Simulation summary

Task: estimate the DFT (r2SCAN) result for Zr6ZnBi2 (P-62m).
Answer: energy of formation -0.41 eV per atom

Task: estimate the DFT (r2SCAN) result for BeCrP₄ (No. 10).
Answer: energy of formation -0.17 eV per atom

Task: estimate the DFT (r2SCAN) result for LiBaTeF (P4/nmm).
Answer: energy of formation -2.59 eV per atom

Q: What does DFT-PBE give for platinum monoboride (PtB) (No. 164)?
A: The energy of formation is -0.18 eV per atom.

Q: What does r2SCAN+rVV10 give for vanadium dioxyfluoride (VO₂F) (No. 9)?
A: The energy of formation is -2.67 eV per atom.

Q: What does DFT (r2SCAN) give for GaNb₃HfC₃ (No. 156)?
A: The energy of formation is -0.77 eV per atom.

Q: What does r2SCAN+rVV10 give for SnCsBr₂Cl (No. 14)?
A: The energy of formation is -1.48 eV per atom.

Task: estimate the DFT-PBE result for Sc3CdN (Pm-3m).
Answer: energy of formation -0.99 eV per atom

Q: What does r2SCAN+rVV10 give for AgLi₃Br₄ (No. 221)?
A: The energy of formation is -1.39 eV per atom.

Task: estimate the r2SCAN+rVV10 result for gallium(II) selenide (GaSe) (No. 12).
Answer: energy of formation -0.59 eV per atom
In the lab, GaSe (phase not stated) shows a formation enthalpy of -35 kcal/mol (298 K, combustion calorimetry).

Task: estimate the r2SCAN+rVV10 result for Cd₃AgRbTe₄ (No. 8).
Answer: energy of formation -0.56 eV per atom

Task: estimate the DFT (r2SCAN) result for ammonium tetrafluorogallate (NH₄GaF₄) (No. 120).
Answer: energy of formation -1.76 eV per atom

Task: estimate the DFT (r2SCAN) result for NaHTe (No. 11).
Answer: energy of formation -0.49 eV per atom

Task: estimate the DFT (r2SCAN) result for PdRhMgLi (No. 156).
Answer: energy of formation -0.31 eV per atom

Q: What does DFT (r2SCAN) give for FeNiCuGe (Pmmm)?
A: The energy of formation is -0.02 eV per atom.

Q: What does DFT (r2SCAN) give for sodium hydrogen sulfide (NaHS) (No. 11)?
A: The energy of formation is -0.81 eV per atom.
As measured, NaHS (II, R-3m) has a formation enthalpy of -56.5 kcal/mol.

Q: What does DFT (r2SCAN) give for WZn₃N₄ (No. 186)?
A: The energy of formation is -0.42 eV per atom.

Q: What does DFT (r2SCAN) give for Hf₂ThB₆ (No. 191)?
A: The energy of formation is -0.88 eV per atom.

Task: estimate the r2SCAN+rVV10 result for GaInS₃ (No. 156).
Answer: energy of formation -0.78 eV per atom

Task: estimate the r2SCAN+rVV10 result for ThPb₂S₄ (No. 122).
Answer: energy of formation -1.32 eV per atom

Task: estimate the DFT (r2SCAN) result for AuLuS₂ (No. 62).
Answer: energy of formation -1.46 eV per atom

Q: What does r2SCAN+rVV10 give for rubidium tin bromide (RbSnBr₃) (No. 26)?
A: The energy of formation is -1.30 eV per atom.

Q: What does r2SCAN+rVV10 give for Ru₂Y₃Ge₃ (No. 63)?
A: The energy of formation is -0.86 eV per atom.

Q: What does DFT (r2SCAN) give for CuCa₂N₂ (No. 139)?
A: The energy of formation is -0.71 eV per atom.